Computed values

rev-vdW-DF2 gives an ordered monolayer of the phosphonic acid C11H23O3P (R-PO(OH)2 → RPO3H* + ½ H2, R = undec-10-enyl) on bare Ir(111) (remark: not checked against measurements; a thicker slab probably binds a little more strongly; a small difference, which magnifies errors) a differential reaction energy per molecule from 3.93 to 4.49 molecules/nm² (negative = favorable) of -1.9 eV and a differential reaction energy per molecule from 4.49 to 5.24 molecules/nm² (negative = favorable) of -1.7 eV.
r²SCAN on r²SCAN+rVV10 geometries predicts that the reaction Si-O + NH3 → Si-NH2 + H-O of one molecule with one Si-O bond in ZrSiO4 with an amorphous structure (for cleavage of an individual 1.64 Å Si–O bond chosen for a low-lying transition state, target Si bearing 4 O, departing O shared by 1 Si and 2 Zr at 100° and 137° to that bond) (remark: not checked against measurements; a learned potential made the glass; other bonds change too; the search is unsure in glasses with a metal) has a pre-reactive complex energy relative to the separated reactants (free molecule and empty glass) of -0.73 eV.
r²SCAN on r²SCAN+rVV10 geometries gives intact adsorbed AlEt3 on clean AlN(10-10) slab (at a coverage of 1.08/nm²) (remark: partly dissociated, with a bond stretched by over 18%; at best metastable, as a reacted form is lower) a vacuum-level shift upon adsorption (vs. the adsorbate-free surface) of -0.51 eV.
HSE06-D3//r²SCAN+rVV10 predicts that Zr(NMe2)4 adsorbed on bare bixbyite In2O3(111) (0.56 intact molecules per nm²) (remark: not checked against measurements) has an adsorption energy E_ads (negative = exothermic) of -3.49 eV.
LAK on r²SCAN geometries predicts that an O atom (of a hydroxyl; neighbours Ga at 1.93 Å (which has 4 O), Zn at 2.13 Å (4 O), Zn at 2.19 Å (4 O); H at 0.993 Å; 0.99 Å from the defect) at interstitial H (charge +1; as a hydroxyl; nearest metals Zn at 2.4 Å, Ga at 2.5 Å, Zn at 2.6 Å, Ga at 2.6 Å and Zn at 2.8 Å) in amorphous Ga-Zn-O with Ga:Zn = 1:5 (remark: such values missed their lab check; a learned potential made the glass) has a ¹⁷O quadrupolar coupling constant C_Q of -4.72 MHz and a quadrupolar asymmetry of 0.55.
LAK on r²SCAN geometries gives an O atom (bonded to 1 In, 1 Ga and 1 Zn; 2.83 Å from the defect) at an O vacancy holding one H (charge -1; as H on metal; the missing O was bonded to 2 Ga and 1 Zn; nearest metals Ga at 1.5 Å, Ga at 1.5 Å, Zn at 2.0 Å, Zn at 3.8 Å and In at 3.8 Å) in glassy InGaZnO4 (remark: such values missed their lab check; a learned potential made the glass; metals trap two of the electrons, and in HSE06 such forms are almost never as stable as charge +1) a ¹⁷O quadrupolar coupling constant C_Q of 3.95 MHz.
r²SCAN+rVV10 predicts that Al/Pt(100) (single adatom) has a nearest-neighbor Pt distance at the saddle point of the minimum-barrier hop of 2.32 Å, an adatom height at the transition state of the easiest hop, relative to the clean surface's outermost atom of 1.85 Å, a QTAIM (Bader) charge at the saddle point of the lowest-barrier hop of 1.42 e and a magnitude of the adatom's Hirshfeld magnetic moment (spin only) at the easiest hop's transition state of 0.00 μ_B.
PBEsol on HSE06 geometries predicts that interstitial Ir in zinc-blende GaAs (F-43m) (charge +2, spin 1/2, about Cs symmetry) has a N↑ − N↓ summed over all As atoms of 0.42 electrons, a N↑ − N↓ summed over all Ga atoms of 0.21 electrons and a N↑ − N↓ summed over all Ir atoms of 0.37 electrons.
harmonic transition-state theory on optB88-vdW//rev-vdW-DF2 predicts that H2O* dissociation to OH* and H* on the Ru(10-15) surface with 1.8 preadsorbed EtCp ligands per nm² (lateral cell area: 1.69 nm²) (remark: the same calculation in rev-vdW-DF2 missed its lab check on clean surfaces' barriers) has a log10 of the forward rate coefficient in s⁻¹ at 200 °C of 7.8, a log10 of the forward rate coefficient in s⁻¹ at 300 °C of 8.7, a log10 of the forward rate coefficient in s⁻¹ at 400 °C of 9.3 and a log10(k_rev/s⁻¹) at 300 °C, per site at unit coverages of 1.1.
r²SCAN predicts that the Va_Cd-F_Te complex in sphalerite-type CdTe (net charge -1 e) (remark: such values missed their lab check, which had only other elements) has an initial-state Cd 3d BE shift vs. the perfect crystal (avg. of 2 atoms, 4.9 Å from defect center) of -0.41 eV, an initial-state Cd 3d BE shift vs. the perfect crystal (avg. of 2 atoms, 5.0 Å from defect center) of -0.39 eV, an initial-state Te 3d BE shift vs. the perfect crystal (avg. of 2 atoms, 5.2 Å from defect center) of -0.16 eV, a Cd 3d E_B(defective) − E_B(pristine) in the initial-state picture for an atom 6.2 Å from the defect centre of -0.43 eV and an initial-state Cd 3d BE shift vs. the perfect crystal (avg. of 2 atoms, 6.4 Å from defect center) of -0.42 eV.
HSE06 gives defect complex V_In + 2 H near the heterointerface of an amorphous HfO2 film on amorphous In2O3 (0.8 Å deep in a-In2O3, measured from interface 1) (remark: one site in one model; a metastable level; the glass itself may hold the carrier; involves a charge at which the stack's own anions bond to each other; this method missed its lab check) a (+1/0) charge transition level above the a-In2O3 VBM of 1.50 eV.
rev-vdW-DF2 gives the band of the Mo-O stretch of OH bonded to two La and Mo (one mode per cell) at the reacting site after the step O-H* + MoO2Cl2 → O-MoO2Cl* + HCl on hydroxylated h-La2O3(0001) slab carrying 10.0 OH groups per nm² (A_cell = 1.2 nm²) (remark: not checked against measurements; one of several forms of this termination; the product may have lower forms) an absolute IR intensity A per cell (E-field perpendicular to the surface) of 0.9 km/mol.